DFT results

Q: What does DFT-PBEsol give for the Pd-Au-Ag-In compound PdAuAgIn in P4_2/mmc?
A: The lowest optical phonon at the zone centre (negative if imaginary) is 64.23 cm⁻¹, the resistivity from phonons at 300 K (in the basal plane) is 7.454 μΩ cm, the resistivity from phonons at 300 K (along c) is 7.794 μΩ cm, the electron-phonon coupling constant λ is 0.298 and the electrons' mean free path at 300 K is 12.93 nm.

Task: estimate the DFT-HSE06 result for MgYAu2Cd2 in P-3m1.
Answer: lowest optical phonon at the zone centre (negative if imaginary) 48.55 cm⁻¹